First-principles data

Within LC-ωPBE-D3(BJ)/SMD//B3LYP-D4, Ge–Ge bond oxidation in Ge(GeH3)3-GeH3 (a germanium cluster model) by H2O2 in aqueous solution (3 further explicit waters, etchant at 1 mol/L, one-step oxidation) (remark: this method missed its lab check) is found to have a ΔG‡ relative to separated reactants for 2 Ge-O bonds forming, Ge-Ge bond breaking and O-O bond breaking, 25 °C of 196.4 kJ/mol.
Within LDA, perovskite CaTiO3 with 1 K for Ca and 1 Ta for Ti in 8 formula units (one quasi-random cell, stress-free) (remark: not checked against measurements; the perovskite cell's tilts and polarity may come from its cation order) is found to have a ΔE vs. 0.875 CaTiO3 (perovskite) + 0.125 KTaO3 (perovskite) of 88.4 meV per formula unit.
H at an interstitial site near the interface between (11-20)-oriented 4H-SiC and its SiO2 overlayer (6.8 Å into the 4H-SiC from interface 1, bonded to 1 C + 1 Si at charge +1, bonded to 4 Si at charge -1, Fermi level at the VBM of 4H-SiC, against H2 molecules) was studied in HSE06 (remark: one site in one model; its depth differs with its charge; not checked against measurements), where its formation energy, charge state -1 equals 4.23 eV.
Within DD-PBE0 on HSE06 geometries, La on Hf's site next to a vacancy of O in HfZrO4 [Pc] (polar orthorhombic phase, Hf and Zr in alternate (001) planes, charge +2, spin 1/2, on the O site with 2 Hf and 1 Zr at a mean 2.11 Å, about C1 symmetry) (remark: the defect's images may have set the spin's place) is found to have a spin population summed over all Hf atoms of -0.03 electrons, a spin population summed over all La atoms of 0.01 electrons, a spin population summed over all O atoms of 1.03 electrons and a spin population summed over all Zr atoms of -0.01 electrons.
Within DD-PBE0 on HSE06 geometries, a Zr_{Hf}-Y_{Hf} pair in ferroelectric orthorhombic HfO2 (charge 0, spin 1/2, about C1 symmetry, nucleus: Hf with 7 O at 2.08 to 2.21 Å, 2.13 Å from the atom with the most spin) (remark: the electron may be partly the host's own) is found to have a Voronoi spin population of the atom of -0.008 electrons.
the reaction Hf(cyclo[CCHCHCHCH])(Cp)* → Hf(Cp)* + cyclo[CCHCHCHCH]* on Hf/N-terminated HfN(100) was studied in rev-vdW-DF2 (remark: DFT didn't follow the whole path), where its length of the breaking Hf-C bond in the transition state equals 4.22 Å, its absolute value of the transition-state imaginary frequency, frozen slab equals 51 cm-1, its transition-state net Bader charge of the adsorbate equals -1.01 e and its ZPE correction to Ea,fwd equals -0.02 eV.
Within harmonic transition-state theory on RPBE//rev-vdW-DF2, the fragmentation of surface-bound Ni(CH2CHCH2)2 into Ni(CH2CHCH2) and CH2CHCH2 adsorbates on Si-terminated NiSi2(111) after preadsorption of 15.6 × 10¹⁴ Ni atoms/cm² (1.15 nm² cell) (remark: an earlier saddle may be higher) is found to have a log10 of the reverse rate constant in s⁻¹ at 300 °C, per site at unit coverages of 9.4 and a log10 of the reactive sticking probability at 300 °C of 0.0.
A H_{i}-Hf_{Al} pair in α-Al2O3 (charge -1, spin 1/2, about C1 symmetry, nucleus: Al with 6 O at 1.83 to 2.00 Å, 2.89 Å from the atom with the most spin) was studied in r2SCAN on HSE06 geometries, where its ²⁷Al CQ equals -4.59 MHz and its Voronoi spin population of the atom equals 0.006 electrons.
Within r²SCAN, interstitial H near the interface of GeO2 on Ge(111) (1.2 Å into the amorphous GeO2 from interface 1, bonded to 1 O at charge +1, bonded to 1 O at charge -1, Fermi level at the VBM of Ge, against H2 molecules) (remark: one site in one model; not checked against measurements) is found to have a formation energy, charge state +1 of 0.11 eV.
The reaction O-GaCl2* + H → O-GaCl* + HCl (ligand's removal by a hydrogen atom; following O-H* + GaCl3 → O-GaCl2* + HCl; the grafted Ga is bonded to one O and one OH of the surface) on silanol-terminated SiO2(101) in the α-cristobalite structure, αOH = 4.9 OH/nm² (single silanols only) (1.63 nm² cell) was studied in transition-state theory on r2SCAN+rVV10 (remark: not checked against measurements), where its log10 of the gas-surface reaction rate in s⁻¹ per free site at a reactant gas pressure of 1 Torr and 100 °C equals 1.3, its log10 of the gas-surface reaction rate in s⁻¹ per free site at a reactant gas pressure of 1 Torr and 200 °C equals 2.2, its log10 of the gas-surface reaction rate in s⁻¹ per free site at a reactant gas pressure of 1 Torr and 300 °C equals 2.8 and its log10 of the gas-surface reaction rate in s⁻¹ per free site at a reactant gas pressure of 1 Torr and 400 °C equals 3.2.
Within RPBE, Mo Σ5 (001) twist GB (bcc) with Hf (one solute atom per 0.99 nm²) (remark: only its sign in r2SCAN was checked against measurements) is found to have a Rice-Wang embrittlement energy per solute atom, signed negative for embrittlers and positive for cohesion enhancers, solute at its lowest-energy site on either fracture surface of -0.32 eV.
The band of the bend of NH bonded to two Si (the highest in wavenumber of 3 such; one mode per cell) at the reacting site after the step N-H* + HfBr4 → N-HfBr3* + HBr on β-Si3N4(0001) (NH2: 6.0 nm⁻², NH: 6.0 nm⁻²) (1.5 nm² cell) was studied in r2SCAN+rVV10 (remark: not checked against measurements; the product may have lower forms), where its surface-normal component of the infrared intensity per cell equals 0.0 km/mol.
An O atom (bonded to 1 In and 2 Ga at 1.83 to 2.19 Å) in amorphous indium gallium oxide with an atomic In:Ga ratio of 1:5 (defect-free, quenched sample 5) was studied in HSE06 on r2SCAN geometries (remark: such values missed their lab check; a learned potential made the glass), where its ¹⁷O QCC (C_Q) equals 5.56 MHz.
Within HSE06 on r2SCAN geometries, P63mc 4H-SiC with 1.56% substitution of C by Te (7.6×10²⁰ cm⁻³) (periodic array of neutral dopants, site beside 4 Si (hexagonal), at the undoped r2SCAN lattice, site symmetry m, no spin-orbit coupling) (remark: not checked against measurements; another form is close in energy, and other methods may prefer it; one dopant per cell can't show mixed charge states) is found to have a number of free charge carriers in the host bands per impurity atom of 0.00.
Within optB88-vdW on rev-vdW-DF2 geometries, an ordered monolayer of the aminosilane C15H33NSi (O-H* + R-SiMe2(NMe2) → O-SiMe2R* + HNMe2, R = undec-10-enyl) on 4H-SiC(0001) with one OH on every top-layer Si atom (2.04 molecules per nm², 1 per cell) (remark: this kind of calculation missed its lab check; on the hexagonally stacked one of this polytype's two terraces; such changes were mostly too negative; the uncoated slab has two close forms, which differ in work function; the reference surface relaxed to a lower form) is found to have a work function change upon coating (vacuum level shift, no band bending) of -0.31 eV.
A C atom (in C2H6GaO3; bonded to 3 H and Ga) of the adsorbed product of the step O-GaMe2* + O3 → O-GaMe(OOOMe)* (earlier: GaMe3 binds at O-H and loses Me as CH4) on OH-covered β-Ga2O3(010) (terminal hydroxyl density 5.8 nm⁻², bridging hydroxyl density 5.8 nm⁻²) (coverage 0.73 per nm²) was studied in r2SCAN+rVV10 (remark: the product may have lower forms), where its r(C-H) equals 1.09 Å, its r(C-Ga) equals 1.94 Å and its z coordinate relative to the highest non-hydrogen atom of the slab without adsorbate equals 1.6 Å.